Computed values

transition-state theory on HSE06-D3(BJ)//r2SCAN+rVV10 gives the reaction [C2F3O2]* + Ru(EtCp)2 → EtCp* + [C2F3O2]Ru(EtCp) (Ru(EtCp)2 = bis(ethylcyclopentadienyl)ruthenium) at a full inhibitor layer of CF3COOH (bound by CF3COOH + OH* → C2O2F3* + H2O; 3.4 per nm²) on amorphous SiO$_2$ with 4.1×10¹⁴ OH/cm² (1.45 nm² periodic slab, gas held at 10 Pa) (remark: not checked against measurements; crowded by its periodic images; from a constrained structure, not a true saddle; one patch of a glass that a learned potential made; the slab has a lower form; with estimated vibrations) a base-10 logarithm of the per-site net rate in s⁻¹ at 150 °C, assuming no competing reactions of -41.2, a base-10 logarithm of the per-site net rate in s⁻¹ at 250 °C, assuming no competing reactions of -34.0 and a base-10 logarithm of the per-site net rate in s⁻¹ at 350 °C, assuming no competing reactions of -29.0.

r2SCAN + Landauer transport gives F solute at the Σ9 (221)[1$\bar{1}$0] STGB in fcc Cu (Cu-site substitution, solute areal density 2.61 nm⁻²) (remark: this method missed its lab check on pure metals' clean boundaries) an excess specific resistance relative to the clean boundary of 0.264 fΩ m², a RA product of 0.513 fΩ m², a mean reflection coefficient for electrons of 36.9 % and a Landauer–Büttiker conductance per unit area of 0.7192 ×10¹⁵ S/m².

r2SCAN molecular dynamics predicts that one impact of a neutral 15 eV He atom on clean (100)-oriented tungsten surface (incident at 90° to the surface plane, undeflected path 1.45 Å from one W and 1.70 Å from a second, both in the topmost layer, target temperature 0 K, depth increasing inward from the highest host atom) (remark: one trajectory, not a mean) has a distance from the projectile to the nearest atom at 17 fs of 1.20 angstrom, a distance from the projectile to the nearest atom at 18.9 fs of 1.33 angstrom, a distance from the projectile to the nearest atom at 27.5 fs of 1.74 angstrom, a distance from the projectile to the nearest atom at 33.5 fs of 1.97 angstrom, a distance from the projectile to the nearest atom at 41.7 fs of 2.53 angstrom and a distance from the projectile to the nearest atom at 47 fs of 3.52 angstrom.

PBEsol on r2SCAN geometries predicts that Rh substituting for Ru at the (10$\bar{1}$2) coherent twin boundary in ruthenium metal (Ru) [#194] (remark: not checked against measurements) has a ΔE$_{seg}$ (smaller-volume site in the fault plane, negative = segregation favored) of 0.028 eV and a ΔE$_{seg}$ (most favorable site near the fault, negative = segregation favored) of -0.069 eV.

rev-vdW-DF2 gives SiHI* dissociation to SiH* + I* at the (321) surface of molybdenum (remark: not checked against measurements) a reaction energy with each species adsorbed separately of -2.05 eV.

transition-state theory on HSE06-D3(BJ)//r2SCAN+rVV10 predicts that the etch step (*Ge)2(*GeH)GeH + H2O(g) + H2O(g) → (*Ge)(*GeH)GeH(OH) + *GeH + H2O(g) (H2O breaking the Ge-Ge back bond, with a second H2O as the proton's relay) on H/Ge(100)-(2×1) with H-Ge-Ge-H dimers (1.28 nm² surface cell) (remark: r2SCAN+rVV10 missed its lab check on barriers) has a log10 k (k in s⁻¹, reaction from the adsorbed state, 25 °C) of -22.3, a log10 k (k in s⁻¹, reaction from the adsorbed state, 250 °C) of -8.5 and a log10 k (k in s⁻¹, reaction from the adsorbed state, 600 °C) of -1.3.

r2SCAN+rVV10 gives Pca2₁ HfO$_2$ with 12.5% Sc on cation sites, compensated by vacancies on 3.12% of O sites (single-domain (111) epitaxial film at -2% in-plane biaxial strain, single Hf$_{28}$Sc$_4$O$_{62}$ SQS, 1 ∥ long axis, 3 ∥ polarization defined relative to the fluorite phase) (remark: not checked against measurements) an elastic stiffness constant C$_{11}$ of 408 GPa, an elastic stiffness constant C$_{22}$ of 420 GPa, an elastic stiffness constant C$_{33}$ of 411 GPa, an elastic stiffness constant C$_{23}$ of 146 GPa, an elastic stiffness constant C$_{13}$ of 130 GPa and an elastic stiffness constant C$_{12}$ of 172 GPa.

r2SCAN on r2SCAN+rVV10 geometries predicts that a free-standing wurtzite (P6_3mc) AlN(0001) slab with 6 cation layers ((2×2) surface cell, OH⁻ on the positive face and H⁺ on the negative face, 2 of each added per 33 Å²) (remark: not checked against measurements; unsure, as the film's gap is nearly or fully closed in r2SCAN+rVV10; sensitive to the arrangement of H) has a difference in vacuum energy level, positively poled face minus negatively poled face of -3.11 eV.

HSE06 on r2SCAN geometries predicts that a Ga atom (bonded to 4 O at 1.79 to 1.89 Å) in a-InGaZnO (In:Ga:Zn = 1:3:2) (quenched structure 2, no defects) (remark: such values missed their lab check; a learned potential made the glass) has a quadrupole interaction constant C_Q of the ⁷¹Ga nucleus of -17.7 MHz.

r2SCAN meta-GGA predicts that the F-43m phase of SiGe with In-for-Si substitution at 6.25% of the Si positions (doping level 1.5×10²¹ cm⁻³) (non-SOC calculation, ordered alloy host at its undoped r2SCAN lattice constants, periodic neutral impurity array) (remark: the same calculation in HSE06 missed its lab check) has a Drude effective mass for an equal density of holes in the rigid bands of the undoped host of 0.347 m₀ and a rigid-band unscreened plasma energy of the pristine host at equal hole density of 2.41 eV.

HSE06-D3(BJ)//r2SCAN+rVV10 with a ωB97M-V cluster correction gives the etch step (*Si)(*SiH)SiCl2 → the surface without it + SiCl2(g) (SiCl2 leaving; once the site has reacted with 1 HCl) on hydrogen-terminated silicon (110) with one Si-H bond per top-layer atom (1.25 nm² surface cell) (remark: not checked against measurements) a reaction energy (to the adsorbed products, before desorption) of 1.00 eV.

RPBE ΔSCF on r2SCAN+rVV10 geometries gives a surface Al atom (bonded to 6 Ru and 2 Al, and to F of the adsorbate; level with the adsorbate-free surface's top heavy atom; one of 2 alike) beside reacted NF3 (split into N (on Al and Ru) and 3 × F (on Al and Ru)) on bare RuAl(110) (coverage 1.00 per nm²) (remark: its lab check passed, but had no case like this; other products may be lower) an Al 2p3/2 core-level shift with respect to the substrate line of 0.63 eV.

rev-vdW-DF2 predicts that cod adsorbed on Si-terminated PtSi(011) (axes b < a < c) (cod: 1,5-cyclooctadiene) has a change in zero-point energy upon adsorption of 0.03 eV, a q$_{ads}$ (Bader) of -1.07 e, a Δφ on adsorption at 1.58 nm² per adsorbate of -0.41 eV and a largest harmonic frequency of the adsorbed species of 3058 cm^-1.

HSE06 + Boltzmann transport with a constant mean free path gives Sn$_2$AgLi$_2$ [#141] (after r2SCAN structural relaxation) (remark: the same calculation in r2SCAN missed its lab check) an ordinary R$_H$ (B ∥ a, B → 0, 295 K) of 8.50 ×10⁻¹⁰ m³/C, a low-field ordinary Hall coefficient R$_H$ at 295 K for B ∥ c of 5.19 ×10⁻¹⁰ m³/C and a directionally averaged low-field Hall coefficient R$_0$ at T = 295 K of 7.39 ×10⁻¹⁰ m³/C.

r2SCAN ΔSCF gives a random atom in a-InGaZnO$_4$ at a low density of 4.75 g/cm³ (no defects) (remark: not checked against measurements; a learned potential made the glass) an avg. ΔBE(Zn 2p) (4 sites bonded to 3 O, vs. mean Zn BE of the defect-free film) of 0.54 eV and an avg. ΔBE(Zn 2p) (12 sites bonded to 4 O, vs. mean Zn BE of the defect-free film) of -0.19 eV.

ωB97M-V//ωB97X-D3(BJ) predicts that gas-phase elimination of an atomic chlorine anion from SiCl(NH$_2$)$_2$⁻ to leave Si(NH$_2$)$_2$ (remark: not checked against measurements) has a ΔE$_{diss}$(0 K) of 0.72 eV.

harmonic transition-state theory on RPBE//rev-vdW-DF2 predicts that the reaction Ru(Cp)* → Ru* + (Cp)* on Ru/Si-terminated CsCl-type RuSi(110) has a log10 of the forward rate constant in s⁻¹ at 200 °C of -10.4, a log10 of the forward rate constant in s⁻¹ at 300 °C of -6.4, a log10 of the forward rate constant in s⁻¹ at 400 °C of -3.6 and a log10 of the backward rate constant in site⁻¹ s⁻¹ at 300 °C and unit coverages of 12.1.

ωB97X-D3(BJ) gives gaseous RuOBr4⁻ (doublet, anion of: tetrabromooxoruthenium) a zero-point vibrational energy (ZPVE) of 0.190 eV, a harmonic frequency of the softest vibrational mode of 47 cm^-1 and an ω$_{max}$ (harmonic) of 1069 cm^-1.

DFT (PBEsol) gives diffusion of interstitial Mn in zinc blende Si$_{0.5}$Ge$_{0.5}$ (an ordered alloy, path: the lowest for long-range travel, charge +1) (remark: not checked against measurements) a lowest principal component of the activation elastic dipole tensor, transition state minus the orientation average of the ground state (positive if the crystal expands) of 2.0 eV, an intermediate principal value of the saddle-point elastic dipole tensor relative to the orientation-averaged ground state (positive = expansive) of 2.6 eV and a largest principal value of the saddle-point elastic dipole tensor relative to the orientationally averaged ground-state dipole tensor (positive for lattice expansion) of 5.4 eV.

r2SCAN-D4/SMD//B3LYP-D4 with no outer waters gives the aqueous conversion of [YF2(H2O)6]⁺ (dodecahedral, singlet) to [YF2(H2O)5]⁺ (pentagonal bipyramidal, singlet) (water gained or lost referenced to the liquid) (remark: not checked against measurements) a ΔG⦵ at 25 °C of 2.3 kJ mol⁻¹.

r2SCAN-D4//ωB97X-D3(BJ) gives the gas-phase dissociative ionization e⁻ + SiBr(NMe2) → Si(NMe2) + Br⁺ + 2 e⁻ (remark: not checked against measurements) a thermochemical reaction threshold ΔE(0 K) of 15.61 eV.

transition-state theory on rev-vdW-DF2//r2SCAN+rVV10 gives the reaction O-H* + HfCl4 → O-HfCl3* + HCl at a full inhibitor layer of butanethiol (bound by BuSH + OH* → C4H9S* + H2O; 3.3 per nm²) on amorphous HfO$_2$ with 6.7×10¹⁴ OH/cm² (1.19 nm² periodic slab, gas held at 10 Pa) (remark: not checked against measurements; from a constrained structure, not a true saddle; one patch of a glass that a learned potential made; with estimated vibrations) an Arrhenius activation energy of the surface reaction starting from the adsorbed state at 250 °C of 0.69 eV, a log10 of the surface reaction rate constant relative to the adsorbed state, k in s⁻¹, T = 250 °C of 6.5 and a log10 γ (γ = reaction probability per collision) at 250 °C of -0.3.

r2SCAN with semicore states predicts that an O atom (bonded to 1 Ga and 3 Zn at 1.86 to 2.38 Å) in amorphous Ga-Zn-O with Ga:Zn = 1:5 (quenched structure 2, no defects) (remark: such values missed their lab check; a learned potential made the glass) has a ¹⁷O C_Q of 4.29 MHz.

rev-vdW-DF2 gives Me-amd adsorbed on Ni/Si-terminated NiSi(111) (Me-amd: N,N'-dimethylacetamidinate) (remark: this method missed its lab check) a formation energy referenced to gas-phase CH$_4$, NH$_3$ and H$_2$ of 2.38 eV.